Compound, Space group, System, Functional, Remark, Result
Ca₄Cu, P1̄, "Li_Cu center, 1 in every 6 substituted", HSE06, -, density of states within about 0.4 eV of the Fermi level 0.759 states/eV per atom
HgZn₂S₃, R3, "V_Hg× center (site 1 of 2), supercell of 24 atoms", HSE06, "doubtful: the run may have ended in a false, metastable or unconverged electronic or spin state", calculated widest gap near the Fermi level 1.913 eV
Co₂AuSe₄, I4₁/amd, "Bᵢ× center, 28-atom supercell, elemental reference states", MS1, doubtful: it includes the strain energy of another functional's geometry, formation energy 1.9 eV
Fe₅Co₄Ni, P4/m, -, PBEsol+SOC, -, "density of states within about 0.4 eV of the Fermi level 0.994 states/eV per atom; largest spin moment on one atom 2.687 μB; largest orbital moment on one atom, in size 0.066 μB"
HfGeO₄ (hafnium germanate), C2/c, "Pb_Hf center, 1 in every 4 substituted", mBEEF, doubtful: it includes the strain energy of another functional's geometry, substitution energy 9.2 eV
Be₃CdZn₃S₇, R3m, "Liᵢ× center, 42-atom supercell, elemental reference states", r2SCAN, -, formation energy 0.7 eV
Cs2S, Pnma, "(001) surface, 15.4 Å film", PET-OMat-S (machine-learned potential), -, surface energy 0.1 J/m2
Sr₂GeN₂, Cmce, "(110) surface plane, 4.8-Å-thick slab", PBEsol, -, ionization energy 2.8 eV